Simulation summary

Ir (Fm-3m, cubic), O-S pair (both atoms off-center substitutionals on Ir sites), 108-atom supercell, d(O–S) = 2.11 Å, site separation 2.72 Å, no common host neighbours, O coordinated by 2 Ir, S by 4 Ir; r2SCAN; shortest S-Ir distance: 2.33 Å; displacement of S off the lattice site: 0.65 Å